compound; space group; functional; calculated lowest direct bandgap [eV]; measured
orthorhombic PbSe; Cmcm; rVV10; 0.717; PbSe (rocksalt, Fm-3m): smallest direct gap 0.29 eV (300 K)